Computed values

- NiAs-type VP (P63/mmc): MACE-MPA-0 (machine-learned potential) formation energy -0.82 eV/atom; vs lab value: formation enthalpy = -255.2 kJ/mol, or -1.322 eV/atom (298 K, relative to red phosphorus)